Formula & Space group & Method & Remark & Energy of mixing from LaTeF and YTeF in the R-3m structure [meV/atom] \\
\hline
F$_4$LaTe$_4$Y$_3$ & P2/m & HSE06 & doubtful: the cell and its end members may not have kept one structure & 45.55 \\